{"formula": "Ta2Mo2O11", "sg": "R-3m", "xc": "a fit to the RPA's screening (on r2SCAN's bands)", "screening parameter [Å⁻¹]": 1.26}
{"formula": "alpha-Zn3V2O8", "xc": "r2SCAN", "calculated density [g/cm3]": 4.91, "signed distance to the hull of all other phases (positive above) [meV per atom]": -1, "cohesive energy of the solid [eV/atom]": 4.93, "lab value": "density 5000 kg/m³, or 5 g/cm³"}